[HSE06//r2SCAN+rVV10] structurally rearranged OH-functionalized amorphous Al₂O₃ that has adsorbed 3.6 HF molecules per square nanometer, reaction HF(g) → HF(surface, split or whole), 1.11 nm² surface cell (remark: not checked against measurements; a rebuilt layer, which a real surface needn't reach; one patch of a glass that a learned potential made): mean reaction energy (from zero up to this coverage) = -1.31 eV, mean reaction energy (from 1.8 per nm² up to this coverage) = -1.17 eV
[RPBE//r2SCAN+rVV10] anatase TiO₂(101) after O-to-Cl exchange of 3.4 O atoms/nm² (2 Cl per O removed), starting from the clean surface, reaction O(surface) + 2 HCl(g) → 2 Cl(surface) + H2O(g), 1.16 nm² surface cell (remark: not checked against measurements): mean reaction energy (from zero up to this coverage) = -0.18 eV, mean reaction energy (from 2.6 per nm² up to this coverage) = 0.31 eV
[rev-vdW-DF2//r2SCAN+rVV10] initially bare Cu(111), after adsorbing 13.7 I per nm², reaction HI(g) → I(surface) + 1/2 H2(g), 0.66 nm² cell (remark: r2SCAN+rVV10 missed its lab check; a rebuilt layer, which a real surface needn't reach; r2SCAN+rVV10's magnetism here may be an artefact): mean reaction energy (from zero up to this coverage) = -0.93 eV
[RPBE//r2SCAN+rVV10] initially clean α-MoO₃(010) after 1:2 replacement of oxygen by fluorine (7.0 O nm⁻² replaced), reaction O(surface) + 2 HF(g) → 2 F(surface) + H2O(g), 1.29 nm² surface cell (remark: not checked against measurements; a rebuilt layer, which a real surface needn't reach; the slab may be too thin): mean reaction energy (from zero up to this coverage) = -0.63 eV, mean reaction energy (from 5.4 per nm² up to this coverage) = -1.38 eV
[HSE06//r2SCAN+rVV10] initially bare amorphous HfO₂ surface after substitution of 2 F for each of 10.0 O atoms per nm², reaction O(surface) + 2 HF(g) → 2 F(surface) + H2O(g), 1.20 nm² surface cell (remark: not checked against measurements; a rebuilt layer, which a real surface needn't reach; one patch of a glass that a learned potential made; the slab may be too thin): mean reaction energy (from zero up to this coverage) = -1.55 eV, mean reaction energy (from 7.5 per nm² up to this coverage) = -1.12 eV
[r2SCAN+rVV10] originally adsorbate-free (111) facet of bixbyite In₂O₃ after an uptake of 6.8 HCl per nm², reaction HCl(g) → HCl(surface, split or whole), 1.78 nm² surface cell (remark: not checked against measurements; a rebuilt layer, which a real surface needn't reach): mean reaction energy (from zero up to this coverage) = -1.63 eV, mean reaction energy (from 5.1 per nm² up to this coverage) = -0.98 eV
[r2SCAN+rVV10] clean Al(100) surface after uptake of 12.6 O atoms/nm², reaction H2O(g) → O(surface) + H2(g), 1.27 nm² surface cell (remark: this method missed its lab check; a rebuilt layer, which a real surface needn't reach): mean reaction energy (from zero up to this coverage) = -2.59 eV
[RPBE//r2SCAN+rVV10] HCl-exposed hydroxylated m-ZrO₂(-111) (starting surface 4.5 bridging OH/nm², HCl uptake 1.5 per nm²), reaction HCl(g) → HCl(surface, split or whole), 1.33 nm² surface cell (remark: not checked against measurements; a rebuilt layer, which a real surface needn't reach): mean reaction energy (from zero up to this coverage) = -1.20 eV, mean reaction energy (from 0.8 per nm² up to this coverage) = -1.18 eV
[r2SCAN+rVV10] a-Si₃N₄ with mixed NH₂/NH termination (restructured, HF uptake of 6.9 molecules nm⁻²), reaction HF(g) → HF(surface, split or whole), 1.16 nm² surface cell (remark: not checked against measurements; a rebuilt layer, which a real surface needn't reach; its edge-sharing tetrahedra may be unusually reactive; one patch of a glass that a learned potential made): mean reaction energy (from zero up to this coverage) = -1.84 eV, mean reaction energy (from 5.2 per nm² up to this coverage) = -1.34 eV
[RPBE//r2SCAN+rVV10] initially bare Ge(100), with buckled dimers (p(2×2)), after adsorbing 1.6 F per nm², reaction F(g) → F(surface), 1.28 nm² cell (remark: r2SCAN+rVV10 missed its lab check on metals): mean reaction energy (from zero up to this coverage) = -4.36 eV
[RPBE//r2SCAN+rVV10] initially bare Si(100), with buckled dimers (p(2×2)), after adsorbing 8.5 F per nm², reaction 1/2 F2(g) → F(surface), 1.18 nm² cell (remark: r2SCAN+rVV10 missed its lab check on metals; a rebuilt layer, which a real surface needn't reach): mean reaction energy (from zero up to this coverage) = -4.23 eV, mean reaction energy (from 6.8 per nm² up to this coverage) = -3.62 eV
[r2SCAN+rVV10] InGaZnO₄ (amorphous, initially clean) + 12.0 H(ads) per nm², reaction 1/2 H2(g) → H(surface), 1.16 nm² surface cell (remark: not checked against measurements; a rebuilt layer, which a real surface needn't reach; one patch of a glass that a learned potential made): mean reaction energy (from zero up to this coverage) = -0.38 eV, mean reaction energy (from 6.9 per nm² up to this coverage) = -0.20 eV
[RPBE//r2SCAN+rVV10] clean Pt(111) surface after uptake of 15.0 Cl atoms/nm², reaction 1/2 Cl2(g) → Cl(surface), 0.80 nm² surface cell (remark: r2SCAN+rVV10 missed its lab check; a rebuilt layer, which a real surface needn't reach; r2SCAN+rVV10's magnetism here may be an artefact): mean reaction energy (from zero up to this coverage) = -0.56 eV, mean reaction energy (from 11.2 per nm² up to this coverage) = -0.23 eV
[rev-vdW-DF2//r2SCAN+rVV10] Si0.5Ge0.5(100), with OH on each dimer's Si and H on its Ge, on alternate sides of the row, after replacing 0.8 OH per nm² by F, reaction OH(surface) + 1/2 F2(g) → F(surface) + 1/2 O2(g) + 1/2 H2(g), 1.23 nm² surface cell (remark: r2SCAN+rVV10 missed its lab check on metals; one random arrangement of the alloy): mean reaction energy (from zero up to this coverage) = -0.66 eV
[RPBE//r2SCAN+rVV10] clean Ru(0001) surface after uptake of 15.9 O atoms/nm², reaction H2O(g) → O(surface) + H2(g), 0.76 nm² surface cell (remark: r2SCAN+rVV10 missed its lab check): mean reaction energy (from zero up to this coverage) = 0.59 eV
[rev-vdW-DF2//r2SCAN+rVV10] initially bare diamond(100), with symmetric dimers (2×1), after adsorbing 19.8 F per nm², reaction F(g) → F(surface), 1.01 nm² cell (remark: r2SCAN+rVV10 missed its lab check on metals; a rebuilt layer, which a real surface needn't reach; r2SCAN+rVV10's magnetism here may be an artefact; this coverage is unstable against its neighbours, or a lower structure was missed): mean reaction energy (from zero up to this coverage) = -4.12 eV
[r2SCAN+rVV10] (0001) surface of AlN, three quarters of its topmost aluminum atoms capped by NH₂ and the remainder by NH₃, after exchanging 6.0 NH₂ per square nanometer for chlorine, reaction NH2(surface) + 1/2 Cl2(g) → Cl(surface) + 1/2 N2(g) + H2(g), 1.00 nm² surface cell (remark: not checked against measurements; a rebuilt layer, which a real surface needn't reach; the polar slab has an unscreened field): mean reaction energy (from zero up to this coverage) = -0.85 eV
[rev-vdW-DF2//r2SCAN+rVV10] clean Ag(111) surface after uptake of 1.2 Cl atoms/nm², reaction 1/2 Cl2(g) → Cl(surface), 0.86 nm² surface cell (remark: r2SCAN+rVV10 missed its lab check): mean reaction energy (from zero up to this coverage) = -1.65 eV
[RPBE//r2SCAN+rVV10] clean Mo(110) surface after uptake of 7.2 S atoms/nm², reaction H2S(g) → S(surface) + H2(g), 0.84 nm² surface cell (remark: r2SCAN+rVV10 missed its lab check): mean reaction energy (from zero up to this coverage) = -2.35 eV
[RPBE//r2SCAN+rVV10] monolayer MoS2, after adsorbing 2.9 Cl per nm², reaction HCl(g) → Cl(surface) + 1/2 H2(g), 1.40 nm² cell (remark: not checked against measurements; a rebuilt layer, which a real surface needn't reach; this coverage is unstable against its neighbours, or a lower structure was missed): mean reaction energy (from zero up to this coverage) = 1.67 eV
[HSE06//r2SCAN+rVV10] hydroxylated bixbyite Y2O3(111), with 3.1 bridging OH per nm², after adsorbing 3.1 HF per nm², reaction HF(g) → HF(surface, split or whole), 1.94 nm² cell (remark: not checked against measurements; a rebuilt layer, which a real surface needn't reach): mean reaction energy (from zero up to this coverage) = -2.06 eV, mean reaction energy (from 2.1 per nm² up to this coverage) = -1.96 eV
[HSE06//r2SCAN+rVV10] initially bare wurtzite ZnO(10-10), after replacing 1.5 O per nm² by S, reaction O(surface) + 1/2 S2(g) → S(surface) + 1/2 O2(g), 1.34 nm² cell (remark: not checked against measurements): mean reaction energy (from zero up to this coverage) = 0.44 eV
[r2SCAN+rVV10] RuAl(110) slab, initially bare, with Cl surface coverage of 8.0 atoms per square nanometre, reaction HCl(g) → Cl(surface) + 1/2 H2(g), 1.00 nm² surface cell (remark: this method missed its lab check; r2SCAN+rVV10's magnetism here may be an artefact): mean reaction energy (from zero up to this coverage) = -1.53 eV